According to r²SCAN+rVV10, AlF3(01-12) on top of TcP3(100) has a W_sep of 0.898 J/m2, a shortest film–substrate distance of 2.24 Å and an interface dipole potential of 1.66 eV.